First-principles data

| Crystal | Symmetry | Case | Method | Remark | Result |
|---|---|---|---|---|---|
| W$_{2}$SeTe$_{3}$ | P$\bar{6}$m2, no. 187 | neutral Se on the Te site (Se$_{Te}$) (site 2 of 3), 48-atom cell, chemical potentials of the pure elements | rev-vdW-DF2 | doubtful: it includes the strain energy of another functional's geometry | defect formation energy -0.87 eV |
| TiRhP | P31m, no. 157 | neutral Ti on the Rh site (Ti$_{Rh}$), 27-atom cell, chemical potentials of the pure elements | SCAN+rVV10 | doubtful: it includes the strain energy of another functional's geometry | defect formation energy 0.24 eV |
| GeSi$_{7}$ | Pmn2$_{1}$, no. 31 | In-on-Ge substitution (In$_{Ge}$), sublattice concentration 1/4 | DFT (r2SCAN) | doubtful | substitution energy 1.26 eV |
| InGa$_{6}$As$_{4}$Sb$_{3}$ | P1, no. 1 | neutral Sb on the Ga site (Sb$_{Ga}$) (site 2 of 6), supercell size: 28 atoms | B1WC | - | net spin moment of the cell 0.000 μB; largest spin moment on one atom 0.000 μB |
| Y$_{2}$Hf$_{2}$N$_{3}$ | C2/m, no. 12 | (0 0 1) facet, 10.9 Å thick layer | DFT (r2SCAN) | - | mean distance to the nearest neighbour 2.213 Å; distance between the film's outermost nuclei 9.082 Å; shortest distance between two atoms 2.044 Å |
| orthorhombic silver indium selenide | - | (1 0 0) facet, 14.6 Å thick layer | rMS-RPBEl | doubtful: it includes the strain energy of another functional's geometry | surface energy 0.17 J/m2 |
| cesium tetrachloroferrate(III) | Pnma, no. 62 | neutral Li at an interstitial site (Li$_{i}$), supercell size: 24 atoms | DD-r2SCANH | - | calculated gap between filled and empty levels 2.596 eV; net spin moment of the cell 19 μB; largest spin moment on one atom 4.198 μB |
| BaMgAu$_{2}$Ga | I$\bar{4}$m2, no. 119 | - | r2SCAN+SOC | - | density of states within about 0.2 eV of the Fermi level 0.467 states/eV per atom |
| monoclinic Al3GaInY2N7 | Cm, No. 8 | - | DFT-PBEsol | - | energy of mixing from In3GaAl3N7 and Y3GaAl3N7 in the Cm structure 0.509 meV/atom |
| La$_{3}$Cu | Pnma, no. 62 | (1 0 0) facet, 10.5 Å thick layer | BEEF-vdW | - | work function 3.15 eV |
| Sc$_{4}$CP$_{2}$ | Pbam, no. 55 | - | SCAN+rVV10 | doubtful: it includes the strain energy of another functional's geometry | energy of formation -1.23 eV/atom |
| In2Ga5P3Sb4 | P1 | Mg substituting for Ga (site 3 of 5), 1 in 15 | DFT (LDA) | doubtful: it includes the strain energy of another functional's geometry | substitution energy 0.43 eV |